DFT results

With rev-vdW-DF2//r2SCAN+rVV10, we obtain for the etch step (*Si)3SiF + CF2(g) → (*Si)2SiF-CF2-*Si (CF2 inserting into the Si-Si back bond) on Si(111) covered by 1 ML F (one per top Si atom) (periodic surface cell, 1.15 nm² in area) (remark: not checked against measurements) an adsorption energy E_ads prior to reaction, with negative values for exothermic adsorption of -0.13 eV and a ΔE_rxn (separated reactants → product) of -0.99 eV.
Calculations on the etch step (*O)2SiF2 + COF2(g) → (*O)SiF3 + *OCOF (COF2 breaking the Si-O back bond; once the site has reacted with 1 HF) on α-cristobalite SiO2(101) at a single-silanol coverage of 4.9 groups/nm² (simulation box with 1.63 nm² in-plane area) with r2SCAN+rVV10 (remark: not checked against measurements) yield an adsorption energy ΔE_ads of the unreacted species (more negative = more strongly bound) of -0.46 eV, a ΔE (separated reactants → product) of -0.29 eV and a ΔEr for the best of the sites examined (separated reactants to product) of -0.63 eV.